DFT results

compound  space group  system  theory  result
germanium (Ge)  Ia-3  -  DFT (r2SCAN)  electronic density of states near the Fermi level (within about 0.4 eV) 0.188 states/eV per atom; ω_max(Γ) of the simulation cell 248.6 cm⁻¹
GeCSi6  Pm  -  DFT (LDA)  electronic density of states near the Fermi level (within about 0.4 eV) 0.104 states/eV per atom; ω_max(Γ) of the simulation cell 700.1 cm⁻¹; ΔE_mix vs. P2/m GeSi3 and P2/m CSi3 22.08 meV/atom
TaNb3Ni2  Fmm2  -  DFT (PBEsol)  electronic density of states near the Fermi level (within about 0.4 eV) 1.021 states/eV per atom; Voigt–Reuss–Hill shear modulus 70.81 GPa; modulus of elasticity (Hill average) 191.4 GPa; ω_max(Γ) of the simulation cell 325.9 cm⁻¹; ΔE_mix vs. I4/mcm Ta2Ni and I4/mcm Nb2Ni 0.521 meV/atom; polycrystalline Poisson's ratio ν (Hill average) 0.351
Ti2CoPtNi2Zn2  C222  -  hybrid DFT (HSE06)  electronic density of states near the Fermi level (within about 0.4 eV) 0.323 states/eV per atom; ω_max(Γ) of the simulation cell 312.7 cm⁻¹; ΔE_mix vs. I-4m2 TiPtNiZn and I-4m2 TiCoNiZn 19.28 meV/atom
AgSO4  P-1  -  AM05  electronic density of states near the Fermi level (within about 0.4 eV) 0.319 states/eV per atom
Ba4Zn3CdSn4  Imm2  -  DFT (r2SCAN)  electronic density of states near the Fermi level (within about 0.4 eV) 0.284 states/eV per atom; ω_max(Γ) of the simulation cell 179.0 cm⁻¹
Co2PtNiAlSi  I212121  -1.5% biaxial strain in the (100) plane  LAK  electronic density of states near the Fermi level (within about 0.4 eV) 0.745 states/eV per atom
black phosphorus  Cmce  -  DFT (LDA)  electronic density of states near the Fermi level (within about 0.4 eV) 0.086 states/eV per atom